DFT results

A C-on-Si antisite defect neighboring a Si vacancy in 4H-CSi (hexagonal and quasi-cubic Si sites, net spin 0 μB at charge 0 and 1 μB at charge -1, metastable configuration at charge -1) was studied in HISS (remark: the spin is unsure; may be a broken-symmetry spin state; such barriers missed their lab check, and real ones can be far lower), where its hole capture barrier from Marcus theory (initial charge state -1) equals 1.53 eV.

Substitutional As neighboring interstitial N in Si (total magnetic moment 1 μB for q = +1 and 0 μB for q = 0) was studied in DD-r²SCAN (remark: one charge is never the lowest (negative U); from an extrapolated curve; such barriers missed their lab check, and real ones can be far lower), where its Marcus barrier for electron capture in charge state +1 equals 0.34 eV and its hole capture barrier from Marcus theory (initial charge state 0) equals 0.05 eV.

A Zn substitutional on Ga neighboring an As vacancy in AsGa (spin state with total moment 0 μB for defect charge 0 and 1 μB for defect charge -1, metastable form of the defect at charge 0) was studied in HSE06 (remark: one charge is never the lowest (negative U); other motions may carry the capture; one vibration describes it poorly; such barriers missed their lab check, and real ones can be far lower), where its hole capture barrier from Marcus theory (initial charge state -1) equals 0.24 eV.

A Cr substitutional on Zn in zinc-blende SZn (F$\bar{4}$3m) (total magnetic moment 3 μB for q = +1 and 4 μB for q = 0) was studied in r2SCAN (remark: such barriers missed their lab check, and real ones can be far lower), where its Marcus barrier for electron capture in charge state +1 equals 1.54 eV and its hole capture barrier from Marcus theory (initial charge state 0) equals 0.10 eV.